r2SCAN+rVV10 run on w-Al₀.₆₇Sc₀.₃₃N(0001) capacitor (Pt(111) electrodes, shorted, V = 0), 8 cation planes thick, ordered alloy with zigzag chains of the rarer cation, fcc Pt strained to fit the film, abrupt single-domain model, at the interface that the polarization points toward (remark: not checked against measurements) finished: N_contacts/A for Al(film)–Pt(electrode) = 7.2 per nm², min. contact length (film Al to electrode Pt) = 2.53 Å, avg. contact length, film Al to electrode Pt = 2.54 Å, N_contacts/A for Sc(film)–Pt(electrode) = 14.5 per nm², min. contact length (film Sc to electrode Pt) = 2.70 Å, avg. contact length, film Sc to electrode Pt = 3.13 Å